Simulation summary

PBEsol run on (100) WRhNi₆ surface (I4/mmm), thickness t = 5.5 Å finished: N(E) within ~0.2 eV of EF = 1.447 states/eV per atom, spin polarization near the Fermi level = -29.75 %, highest spin magnetic moment among all atomic sites = 0.398 μB
HSE06 run on ZrCoSiGe (R3m), As atom occupying a Si lattice site, As doping level: 12.5% finished: N(E) within ~0.4 eV of EF = 0.385 states/eV per atom
AM05 run on V₄MoRh₅ (P4/mmm) finished: N(E) within ~0.4 eV of EF = 1.028 states/eV per atom
MACE-MPA-0 (machine-learned potential) run on Sc₂HfB₆ (P6/mmm) finished: cell volume per atom = 10.0 Å³/atom
optB88-vdW run on TaSi₄C₅ (P3m1) finished: N(E) within ~0.4 eV of EF = 0.202 states/eV per atom
r²SCAN run on Cd₂GeAs₄ (Pnma), Ta atom occupying a Cd lattice site, 1/8 substitution (remark: doubtful) finished: substitution energy E_sub = 1.70 eV
r²SCAN run on Ta₄CuGa (P4/mcc), W atom occupying a Ta lattice site, 1/16 substitution finished: N(E) within ~0.4 eV of EF = 0.690 states/eV per atom
PBEsol run on (001) IrRh₂ surface (I4₁/amd), thickness t = 22.8 Å finished: N(E) within ~0.2 eV of EF = 1.290 states/eV per atom
mBEEF run on (112̄0) CoNiCuAl₂ surface (P3m1), thickness t = 5.9 Å finished: work function Φ = 4.72 eV
r2SCAN+rVV10 run on InNiSb (F4̄3m), neutral Sb vacancy defect, supercell size: 24 atoms finished: N(E) within ~0.4 eV of EF = 0.382 states/eV per atom
WC run on Y3MnAl3Ge2 (P-62m) (remark: doubtful: it includes the strain energy of another functional's geometry) finished: formation energy = -0.69 eV per atom
r²SCAN run on (010) ScHf₂Zr₃N₆ surface (C2/m), thickness t = 14.4 Å finished: surface energy γ = 3.05 J/m²